Formula & Space group & Case & Method & Result \\
\hline
Nb3In & Pm-3n & +1% biaxial strain in the (001) plane & r2SCAN meta-GGA & D$_{calc}$ 8.656 g/cm³; nearest-neighbor distance averaged over all atoms 2.715 Å; shortest In–X distance (X in the first shell) 2.960 Å; longest In bond length in the first coordination shell 2.987 Å; out-of-plane strain normal to (001) -0.983 % \\
hexagonal Mg$_{6}$ZnGa$_{2}$ & P$\bar{6}$2m, No. 189 & - & r2SCAN meta-GGA & D$_{calc}$ 3.328 g/cm³; nearest-neighbor distance averaged over all atoms 2.832 Å; length of lattice vector a 7.823 Å; c-axis lattice parameter 3.301 Å; mean distance d$_{avg}$ of the 11 nearest atoms from the Zn site 2.900 Å \\
tetragonal Cd$_{2}$Sn$_{2}$STe$_{3}$ & P4mm, No. 99 & - & r2SCAN meta-GGA & D$_{calc}$ 6.206 g/cm³; nearest-neighbor distance averaged over all atoms 2.873 Å; length of lattice vector a 4.247 Å; c-axis lattice parameter 13.01 Å; mean distance d$_{avg}$ of the 6 nearest atoms from the Cd site 3.129 Å \\
rhombohedral LuScP$_{2}$ & R$\bar{3}$m, No. 166 & - & DFT (PBEsol) & D$_{calc}$ 6.099 g/cm³; nearest-neighbor distance averaged over all atoms 2.661 Å; length of lattice vector a 3.787 Å; c-axis lattice parameter 18.54 Å; mean distance d$_{avg}$ of the 6 nearest atoms from the Lu site 2.710 Å \\
monoclinic MgCdZn$_{4}$Te$_{6}$ & Cm, No. 8 & - & HSE06 hybrid DFT & D$_{calc}$ 5.229 g/cm³; nearest-neighbor distance averaged over all atoms 2.689 Å; length of lattice vector a 7.667 Å; cell parameter along the b axis 13.29 Å; c-axis lattice parameter 7.255 Å; β (conventional cell) 90.02 degrees \\
trigonal Mg$_{2}$BeCd$_{3}$S$_{6}$ & P3m1, No. 156 & - & r2SCAN meta-GGA & D$_{calc}$ 3.586 g/cm³; nearest-neighbor distance averaged over all atoms 2.402 Å; length of lattice vector a 3.983 Å; c-axis lattice parameter 19.79 Å; first-shell ⟨d⟩ at the S site 2.457 Å \\
orthorhombic LuNiAl$_{2}$ & Cmcm, No. 63 & - & r2SCAN meta-GGA & D$_{calc}$ 7.121 g/cm³; nearest-neighbor distance averaged over all atoms 2.513 Å; length of lattice vector a 4.008 Å; cell parameter along the b axis 9.876 Å; c-axis lattice parameter 6.779 Å; mean distance d$_{avg}$ of the 12 nearest atoms from the Al site 2.871 Å \\
monoclinic PbAg$_{2}$IrF$_{8}$ & P2/m, No. 10 & - & r2SCAN meta-GGA & D$_{calc}$ 7.246 g/cm³; nearest-neighbor distance averaged over all atoms 2.144 Å; length of lattice vector a 4.264 Å; cell parameter along the b axis 7.567 Å; c-axis lattice parameter 5.496 Å; β (conventional cell) 97.45 degrees \\
orthorhombic Y$_{4}$SeS$_{3}$ & Cmmm, No. 65 & - & r2SCAN meta-GGA & D$_{calc}$ 5.047 g/cm³; nearest-neighbor distance averaged over all atoms 2.742 Å; length of lattice vector a 7.923 Å; cell parameter along the b axis 11.18 Å; c-axis lattice parameter 3.943 Å; mean distance d$_{avg}$ of the 6 nearest atoms from the Y site 2.797 Å \\
Pd2PtHg2O8 & C2/m & - & r2SCAN meta-GGA & D$_{calc}$ 9.130 g/cm³; nearest-neighbor distance averaged over all atoms 2.038 Å; length of lattice vector a 10.99 Å; cell parameter along the b axis 6.127 Å; c-axis lattice parameter 5.295 Å; β (conventional cell) 107.1 degrees \\
monoclinic Ge$_{7}$S$_{5}$Se$_{2}$ & C2/m, No. 12 & - & r2SCAN meta-GGA & D$_{calc}$ 4.793 g/cm³; nearest-neighbor distance averaged over all atoms 2.659 Å; length of lattice vector a 16.86 Å; cell parameter along the b axis 3.864 Å; c-axis lattice parameter 9.483 Å; β (conventional cell) 112.0 degrees \\
TiNbSb & P4/nmm & - & r2SCAN meta-GGA & D$_{calc}$ 7.791 g/cm³; nearest-neighbor distance averaged over all atoms 2.873 Å; length of lattice vector a 3.560 Å; c-axis lattice parameter 8.830 Å; shortest Nb nearest-neighbor distance 2.888 Å \\